Computed values

amorphous Ga2O3, Ga atom (bonded to 4 O at 1.78 to 1.93 Å), defect-free, quenched sample 7
functional: r2SCAN with semicore states
remark: such values missed their lab check; a learned potential made the glass
quadrupole coupling C_Q of ⁷¹Ga: 27.0 MHz